## KCu₃WS₄ [P2₁, #4]
HSE06 hybrid DFT results
computed VBM–CBM gap: 0.9 eV

## MoO₃ [Pc, #7]
r²SCAN+U results
computed VBM–CBM gap: 2.4 eV
measured: MoO3 (Pnma): band gap 2.9 eV

## Zn5Sb4O15 [P3c1]
HSE06 hybrid DFT results
computed VBM–CBM gap: 2.1 eV

## SrLa22ThOTe47 [P1]
r2SCAN meta-GGA results
computed VBM–CBM gap: 0.1 eV